Calculated properties

- MgZn4O5 (R-3m), +3.38% shear strain between [0001] and [11-20]: GGA-PBE mean electron mass 0.20 m_e
- ordered Sc<sub>0.5</sub>Al<sub>0.5</sub>N (C2/m), +0.8% biaxial strain in the (010) plane: vdW-DF-cx mean electron mass 0.35 m_e
- Sb<sub>2</sub>S<sub>3</sub> (antimony sulfide), two-dimensional crystal: PBE+D4 mean electron mass 0.20 m_e
- CdZn<sub>2</sub>Te<sub>3</sub> (Imm2): GGA-PBE mean electron mass 0.07 m_e